Within DFT-PBEsol, substitutional Sc on the Y site (Sc_Y) (next to 12 Ir, 1 Y and 3 Zr) in Ir8Y3Zr [Cm] (site fraction 1/9) is found to have an average DOS within approximately ±0.4 eV of the Fermi level of 0.745 states/eV per atom.
Within BEEF-vdW, a substitutional As atom (As_Au) in bcc gold (site fraction 1/32) is found to have an average DOS within approximately ±0.4 eV of the Fermi level of 0.297 states/eV per atom.
Within DFT-PBEsol, the neutral Pt vacancy (V_Pt) in Co4PtTi [F-43m] (simulation box of 24 atoms) (remark: doubtful) is found to have an average DOS within approximately ±0.4 eV of the Fermi level of 1.279 states/eV per atom, a spin polarization around the Fermi energy of -58.72 %, a M_tot per cell of 21.53 μ_B and a maximum spin magnetic moment on a single atom of 1.502 μ_B.
Within MS-B86bl, a neutral native Ca interstitial (Ca_i) in Al4CaMg8 [C2/m] (simulation box of 26 atoms) is found to have an average DOS within approximately ±0.4 eV of the Fermi level of 0.420 states/eV per atom.
The neutral S vacancy (V_S) (next to 2 Pt and 1 Ta) in Pt2S2Se4Ta [Cm] (simulation box of 27 atoms) was studied in optB88-vdW, where its average DOS within approximately ±0.4 eV of the Fermi level equals 0.386 states/eV per atom.
Within optPBE-vdW, FeNb6Sn [Pm-3] is found to have an average DOS within approximately ±0.4 eV of the Fermi level of 1.086 states/eV per atom.
A neutral Co antisite on the Fe site (Co_Fe) in BaCoFeP2 [I-4m2] (simulation box of 25 atoms) was studied in DFT-r2SCAN, where its average DOS within approximately ±0.4 eV of the Fermi level equals 0.550 states/eV per atom.
A neutral Ni-on-Al antisite (8-fold site) in Ru2NiCuAl2 [P4mm] (24-atom cell) was studied in HISS, where its average DOS within approximately ±0.4 eV of the Fermi level equals 0.449 states/eV per atom.